Calculated properties

* ilmenite-type magnesium metagermanate, uniaxial [1-100] strain of -1.5%, laterally clamped: AM05 (remark: doubtful) hole eff. mass (directional harmonic avg.) 1.645 m_e
* stannite Cu2HgSnSe4 (I-42m), under biaxial strain of +1% in the (001) plane: r2SCAN meta-GGA strain perpendicular to the (001) plane -1.351 %